{"compound": "TaI₂* → TaI* + I* on Al-terminated Al₃Ta(110) with 17.2 Al/nm² preadsorbed", "system": "cell cross-section 1.4 nm^2", "method": "rev-vdW-DF2", "Ta-I bond length in the transition state (breaking bond) [angstrom]": 3.77, "rigid-slab imaginary frequency at the first-order saddle point, given as a positive number [cm^-1]": 16, "Bader charge on the adsorbate in the transition state (net) [e]": -1.36, "ZPE(TS) − ZPE(reactant state) [eV]": -0.01}